First-principles data

r²SCAN predicts that N incorporated on the O sublattice in rhombohedral lanthanum aluminum oxide (R3̄c, rhombohedral) (spin magnetic moments of 1 and 2 μB in charge states +2 and +1, respectively, metastable in charge state +1) (remark: one charge is never the lowest (negative U); a lower electronic state was found; such values missed their lab check) has a relaxation energy (charge +2, from the geometry of charge +1) of 1.36 eV, a Huang Rhys factor (charge +2, from the geometry of charge +1) of 50, an effective phonon energy (charge +2, along the +2/+1 configuration coordinate) of 23 meV, an effective phonon energy (charge +1, along the +2/+1 configuration coordinate) of 21 meV and an emission width at 0 K (hole capture at charge +1) of 0.51 eV.
r²SCAN predicts that a N–S defect pair (Nᵢ–S_C) in 4H-carborundum (at the h site of C, total magnetic moment 1 μ_B for q = 0 and 0 μ_B for q = -1, metastable configuration for q = 0) (remark: one charge is never the lowest (negative U); such values missed their lab check) has a relaxation energy (charge 0, from the geometry of charge -1) of 0.46 eV, a Huang Rhys factor (charge 0, from the geometry of charge -1) of 7.7, an effective phonon energy (charge 0, along the 0/-1 configuration coordinate) of 54 meV, a relaxation energy (charge -1, from the geometry of charge 0) of 0.60 eV, a Huang Rhys factor (charge -1, from the geometry of charge 0) of 9.0 and an effective phonon energy (charge -1, along the 0/-1 configuration coordinate) of 62 meV.
HISS gives Br incorporated on the O sublattice in cubic indium sesquioxide (μ_tot(q = +2) = 1 μB, μ_tot(q = +1) = 0 μB) (remark: such values missed their lab check) a relaxation energy (charge +2, from the geometry of charge +1) of 1.17 eV, a Huang Rhys factor (charge +2, from the geometry of charge +1) of 54, an effective phonon energy (charge +2, along the +2/+1 configuration coordinate) of 19 meV, a relaxation energy (charge +1, from the geometry of charge +2) of 1.45 eV, a Huang Rhys factor (charge +1, from the geometry of charge +2) of 59 and an effective phonon energy (charge +1, along the +2/+1 configuration coordinate) of 22 meV.
DD-r²SCAN gives N on O's site in monoclinic ZrO2 (P21/c) (on the O site with 3 Zr neighbours at a mean 2.09 Å, net spin 1 μB at charge +2 and 0 μB at charge +1, in a metastable form at charge +1) (remark: it has rearranged away from the named sites; one charge is never the lowest (negative U); such values missed their lab check) a relaxation energy (charge +2, from the geometry of charge +1) of 1.76 eV, a Huang Rhys factor (charge +2, from the geometry of charge +1) of 59, an effective phonon energy (charge +2, along the +2/+1 configuration coordinate) of 27 meV, a relaxation energy (charge +1, from the geometry of charge +2) of 1.32 eV, a Huang Rhys factor (charge +1, from the geometry of charge +2) of 38 and an effective phonon energy (charge +1, along the +2/+1 configuration coordinate) of 30 meV.
DD-r²SCAN gives Si on Hf's site in HfZrO4 (Pc) (net spin 1 μB at charge +1 and 0 μB at charge 0) (remark: it has rearranged away from the named sites; from an extrapolated curve; such values missed their lab check) a relaxation energy (charge +1, from the geometry of charge 0) of 1.45 eV and a Huang Rhys factor (charge +1, from the geometry of charge 0) of 43.
HISS gives Ta incorporated on the Ga sublattice in CuAu-I ordered In₀.₅Ga₀.₅As (P4̄m2, tetragonal) (μ_tot(q = +2) = 0 μB, μ_tot(q = +1) = 1 μB) (remark: such values missed their lab check) a relaxation energy (charge +2, from the geometry of charge +1) of 0.15 eV, a Huang Rhys factor (charge +2, from the geometry of charge +1) of 7.1, an effective phonon energy (charge +2, along the +2/+1 configuration coordinate) of 21 meV, a relaxation energy (charge +1, from the geometry of charge +2) of 0.16 eV, a Huang Rhys factor (charge +1, from the geometry of charge +2) of 6.9 and an effective phonon energy (charge +1, along the +2/+1 configuration coordinate) of 22 meV.
HSE06 gives Ag incorporated on the Ga sublattice in zincblende gallium monophosphide (μ_tot(q = -1) = 1 μB, μ_tot(q = -2) = 0 μB) (remark: such values missed their lab check) a relaxation energy (charge -1, from the geometry of charge -2) of 0.13 eV, a Huang Rhys factor (charge -1, from the geometry of charge -2) of 6.9, an effective phonon energy (charge -1, along the -1/-2 configuration coordinate) of 17 meV, a relaxation energy (charge -2, from the geometry of charge -1) of 0.14 eV, a Huang Rhys factor (charge -2, from the geometry of charge -1) of 7.1 and an effective phonon energy (charge -2, along the -1/-2 configuration coordinate) of 17 meV.
r²SCAN gives Co on Hf's site in HfSiO4 (I41/amd) (net spin 5 μB at charge 0 and 4 μB at charge -1) (remark: from an extrapolated curve; such values missed their lab check) a relaxation energy (charge 0, from the geometry of charge -1) of 0.71 eV and a Huang Rhys factor (charge 0, from the geometry of charge -1) of 18.